DFT results

4H-SiC, (B_C + Be_Si) complex, 4H polytype, charge 0, spin 1/2, on the hexagonal site of Si and the quasi-cubic site of C, about Cs symmetry, nucleus: Be with 3 C at 1.77 to 1.82 Å, part of the defect, 2.44 Å from the atom with the most spin; r2SCAN on HSE06 geometries (remark: this charge is never the stable one; probably depends on the cell's size); isotropic part of the beryllium-9 hyperfine coupling tensor 1.68 MHz; axial component b of the beryllium-9 hyperfine tensor (A∥ = A_iso + 2b) -0.53 MHz; beryllium-9 nuclear quadrupole coupling constant (NQCC) 1.99 MHz; spin-up minus spin-down electron count in the atom's Voronoi cell 0.013 electrons
cubic diamond (C), (Be_C + Be_C) complex, charge 0, spin 1, about C3v symmetry, nucleus: Be with 3 C at 1.77 Å and 1 Be at 1.86 Å, part of the defect, 1.77 Å from the atom with the most spin; HSE06; isotropic part of the beryllium-9 hyperfine coupling tensor 7.96 MHz; axial component b of the beryllium-9 hyperfine tensor (A∥ = A_iso + 2b) 1.14 MHz; beryllium-9 nuclear quadrupole coupling constant (NQCC) 0.41 MHz; asymmetry parameter of the electric-field-gradient (EFG) tensor 0.00; spin-up minus spin-down electron count in the atom's Voronoi cell 0.143 electrons; l = 0 projected spin population in the atom's PAW sphere -0.009 electrons
Al1 N1, (Be_Al + Mg_Al) complex, charge -1, spin 1/2, about Cs symmetry, nucleus: Be with 4 N at 1.79 to 1.85 Å, part of the defect, 1.83 Å from the atom with the most spin; HSE06; isotropic part of the beryllium-9 hyperfine coupling tensor 4.55 MHz; axial component b of the beryllium-9 hyperfine tensor (A∥ = A_iso + 2b) -0.89 MHz; beryllium-9 nuclear quadrupole coupling constant (NQCC) 0.45 MHz; asymmetry parameter of the electric-field-gradient (EFG) tensor 0.56; spin-up minus spin-down electron count in the atom's Voronoi cell -0.005 electrons; l = 0 projected spin population in the atom's PAW sphere -0.003 electrons
Ga1 N1, (Li_Ga + Be_i) complex, charge +1, spin 1/2, about Cs symmetry, nucleus: Be with 3 N at 1.62 to 1.75 Å and 1 Li at 1.93 Å, part of the defect, 3.0 Å from the atom with the most spin; DD-PBE0 on HSE06 geometries; isotropic part of the beryllium-9 hyperfine coupling tensor 0.22 MHz; axial component b of the beryllium-9 hyperfine tensor (A∥ = A_iso + 2b) -0.29 MHz; beryllium-9 nuclear quadrupole coupling constant (NQCC) 2.16 MHz; spin-up minus spin-down electron count in the atom's Voronoi cell -0.003 electrons
β-Ga2O3, (Be_Ga + Ca_Ga) complex, charge -1, spin 1/2, on the Ga site with 4 O at a mean 1.84 Å and the Ga site with 6 O at a mean 2.00 Å, about C1 symmetry, nucleus: Be with 4 O at 1.63 to 1.73 Å, part of the defect, 1.73 Å from the atom with the most spin; DD-PBE0 on HSE06 geometries; isotropic part of the beryllium-9 hyperfine coupling tensor 3.68 MHz; axial component b of the beryllium-9 hyperfine tensor (A∥ = A_iso + 2b) -1.40 MHz; beryllium-9 nuclear quadrupole coupling constant (NQCC) 0.71 MHz; spin-up minus spin-down electron count in the atom's Voronoi cell -0.007 electrons